monoclinic SrTiO3 (P21/m), uniaxial [001] strain of -1.5% | r2SCAN | calculated min. direct gap 4.609 eV [observed: unstrained SrTiO3 (Pm-3m): smallest direct gap 3.74 eV (photoelectrolysis quantum efficiency)]
AuFeO2 (R-3m) | BEEF-vdW | formation energy from the elements -0.77 eV/atom
trigonal Hg6S5Se (P31m) | Stillinger-Weber (force field) | isotropic shear modulus μ (Hill approximation) 23.23 GPa | Hill Young's modulus E_H 62.30 GPa | elastic stiffness constant C11 98.11 GPa | elastic stiffness constant C12 51.42 GPa | elastic stiffness constant C13 46.59 GPa | elastic stiffness constant C33 102.9 GPa
La2Ru2GeSi (P4mm) | r2SCAN | lattice parameter a 4.290 Å | unit-cell edge length c 7.138 Å | ρ_calc 7.341 g/cm3 | average nearest-neighbor distance 2.662 Å
orthorhombic YNi4Sn (Cmmm) | HSE06 | mean density of states in a window of roughly ±0.2 eV centred on E_F 0.507 states/eV per atom
lonsdaleite Si, biaxially strained by -1% in the (11-20) plane | SCC-DFTB (tight binding) | minimum optical phonon frequency ω_min at the Γ point (imaginary modes negative) 121.9 cm⁻¹
monoclinic K2CaTiS4 (P2/m) | PBEsol | compression modulus 47 GPa
monoclinic ZrWSe4 (P2/m) | r²SCAN+rVV10 (remark: without LO-TO splitting) | highest phonon wavenumber at q = 0 (without LO–TO splitting) 277 cm⁻¹
rhombohedral Cu2SnCl6 (R3), biaxially strained by -3% in the (0001) plane | r²SCAN+D3(BJ) | lattice parameter a 6.164 Å | unit-cell edge length c 17.94 Å | ρ_calc 3.871 g/cm3 | average nearest-neighbor distance 2.227 Å | shortest Cl–neighbor distance in the first coordination shell 2.196 Å | d_max from Cl to its first coordination shell 2.199 Å
monoclinic KLa2NbO6 (C2/m), biaxially strained by +1% in the (001) plane | HSE06 | calculated min. direct gap 5.327 eV | strain energy per atom 1.890 meV/atom | average of the two in-plane principal stresses (tension taken as positive) 1.890 GPa
tetragonal Al4Ge (I4/m) | LDA | calculated bandgap energy 0.00 eV
cubic NaSrAs (F-43m) | rMGGAC (remark: doubtful) | direction-averaged hole mass m_h (harmonic mean) 3.908 m_e